Formula, Space group, Method, Theoretical minimum direct energy gap [eV]
BaN, "C2/m, no. 12", HSE, 1.31